ωB97X-D3(BJ) gives the gas-phase adduct of Co(CO)<sub>3</sub> with SiH<sub>2</sub>Cl<sub>2</sub> preceding oxidative addition to form Co(SiH<sub>2</sub>Cl)Cl(CO)<sub>3</sub> (doublet) an interatomic distance R(Si-Cl) for the bond cleaved during the reaction of 2.08 Å, a Si-Cl MBO (bond broken on reaction) of 1.09, a Co–Si distance (bond formed in the reaction) of 2.25 Å, a Mayer bond order for the cobalt–silicon bond established in the course of the reaction of 0.77, a Co–Cl distance (bond formed in the reaction) of 3.51 Å and a Mayer bond order for the cobalt–chlorine bond established in the course of the reaction of 0.04.

ωB97X-D3(BJ) predicts that gaseous SiCl(NH3)⁺ (singlet, cation of: amminechlorosilicon) has a d(Si–Cl) of 2.015 Å, a d(Si–N) of 2.006 Å and a Cl–Si–N angle of 93 °.

ωB97X-D3(BJ) predicts that the gas-phase reaction SiCl3(CH2CH2CH3) + SiF(OSiH3)3 → SiFCl2(CH2CH2CH3) + SiCl(OSiH3)3 (second reactant: a molecular model of a fluoride; surface modeled: silica) has a length of the reacting Si–Cl bond in the first reactant of 2.04 Å, a MBO(Si–Cl) for the reacting bond in the first reactant of 1.20, a Hirshfeld stockholder charge of the first reactant's silicon atom of 0.36 e, a length of the silicon–fluorine bond that reacts in the second reactant of 1.58 Å, a Mayer bond order of the reacting Si-F bond in the second reactant of 1.22 and a reaction-site Si charge in the second reactant from Hirshfeld population analysis of 0.63 e.

B3LYP-D4/C-PCM predicts that the second transition state in the aqueous cleavage of the Si-Cl bond of Si(OSiH3)2(OH)-Cl (a cluster model of SiO2 with leftover Cl) by HF (3 further explicit waters, etchant at 1 mol/L, associative path; at this point: Si-Cl breaks) has a Si–Cl distance to the leaving group of 2.600 Å and an imaginary frequency (absolute value) of 42 cm^-1.

PBE0-D3(BJ) gives gaseous SiCl2(AsH3) a Si-Cl bond distance, center to ligand of 2.132 Å, a Si-As bond distance, center to ligand of 2.653 Å, an intrinsic atomic orbital (IAO) charge of the central Si atom of 0.42 e and a net Bader charge on the Si center of 1.39 e.

ωB97X-D3(BJ) gives the prereaction complex for gas-phase formation of SiHCl2NHN(CH3)2 and HCl from SiHCl3 and (CH3)2NNH2 by protonolysis (spin multiplicity 1) an interatomic distance R(Si-Cl) for the bond cleaved during the reaction of 2.06 Å, a Si-Cl MBO (bond broken on reaction) of 1.08, an interatomic distance R(H-N) for the bond cleaved during the reaction of 1.01 Å, a H-N MBO (bond broken on reaction) of 0.98, a Si–N distance (bond formed in the reaction) of 2.36 Å and a Mayer bond order for the silicon–nitrogen bond established in the course of the reaction of 0.34.

ωB97X-D3(BJ) gives the transition state for the gas-phase ligand-exchange reaction GeCl<sub>4</sub> + SiH(CH<sub>3</sub>)<sub>3</sub> → GeHCl<sub>3</sub> + SiCl(CH<sub>3</sub>)<sub>3</sub> (singlet path) a length of the developing silicon–chlorine bond of 2.58 Å and a Mayer bond order of the incipient Si···Cl bond of 0.45.

B3LYP-D4/C-PCM gives the intermediate in the aqueous cleavage of the Si-Cl bond of SiH(SiH3)2-Cl (a cluster model of silicon after a halogen's etch) by water (helped by HF) (3 further explicit waters, etchant at 1 mol/L, associative path; at this point: adduct) a Si–Cl distance to the leaving group of 2.456 Å, a length of the new Si-O bond of 1.935 Å and an angle between the newly formed bond and the leaving-group bond of 176 °.

ωB97X-D3(BJ) gives the transition state of the gas-phase ligand exchange MoCl5 + SiH(CH3)3 → MoHCl4 + SiCl(CH3)3 (doublet path) a length of the developing silicon–chlorine bond of 2.61 Å and a Mayer bond order of the incipient Si···Cl bond of 0.37.

B3LYP-D4/C-PCM gives the Si(OSiH<sub>3</sub>)(OH)<sub>2</sub>–Cl molecule in an aqueous medium (before any attack on the bond shown by the dash) a Si–Cl distance to the leaving group of 2.074 Å.

ωB97X-D3(BJ) gives the gas-phase insertion SiH2Cl2 + SiF2 → SiH2ClSiClF2 a length of the reacting Si–Cl bond in the first reactant of 2.04 Å, a MBO(Si–Cl) for the reacting bond in the first reactant of 1.18 and a Hirshfeld stockholder charge of the first reactant's silicon atom of 0.35 e.